First-principles data

trigonal Zr3Ru2NbN6 [P3m1, #156] by DFT (PBEsol) → cell volume per atom 10.7 A^3/atom
rock-salt HfN [Fm-3m], +5.4% shear strain between [110] and [001] by r2SCAN meta-GGA → lowest ω_opt(Γ) (< 0 if imaginary) 484.4 cm-1, λep 0.930, electron mean free path at room temperature 4.538 nm
hexagonal RuCu3 [P-6m2, #187] by MACE-MPA-0 (machine-learned potential) (remark: without LO-TO splitting) → top zone-centre optical mode 224 cm-1
tetragonal AgCuHgSnTe4 [I-4, #82] by r2SCAN meta-GGA → calculated VBM–CBM gap 0.00 eV
orthorhombic Ti2Ga3B [Imm2, #44] by DFT (PBEsol) → electronic density of states near the Fermi level (within about 0.4 eV) 0.337 states/eV per atom, highest Γ-point phonon frequency of the simulation cell 603.3 cm-1
cubic MgHfPtZn [F-43m, #216], (001) plane strained biaxially by +1.5% by r2SCAN meta-GGA → lowest ω_opt(Γ) (< 0 if imaginary) 91.60 cm-1
hexagonal HfZrAl [P6_3/mmc, #194] by PET-OMat-S (machine-learned potential) → cell volume per atom 20.3 A^3/atom
tetragonal Al2PtPd [P4/mmm, #123] by PET-OMat-S (machine-learned potential) (remark: without LO-TO splitting) → top zone-centre optical mode 332 cm-1
beta-MoSi2 [P6222], -2.4% biaxial strain in the (10-10) plane by PET-OMat-S+D3(BJ) (machine-learned potential) → lowest ω_opt(Γ) (< 0 if imaginary) 189.3 cm-1
rhombohedral In2Sb2S3Se3 [R3m, #160] by r2SCAN+D3(BJ) → ΔEf -0.50 eV atom⁻¹
tetragonal ScTi2PtN [I4/mcm, #140] by HSE06 hybrid DFT (remark: doubtful: the average over energy may be far from the value at the Fermi level itself, and can even change the other way) → electronic density of states near the Fermi level (within about 0.2 eV) 0.216 states/eV per atom
hexagonal Sc3Si5 [P-62m, #189] by MACE-MPA-0 (machine-learned potential) → ΔEf -0.61 eV atom⁻¹ [measured: Sc3Si5 (AlB2 type, P6/mmm): formation enthalpy = -569 kJ/mol, or -0.737 eV/atom (298 K)]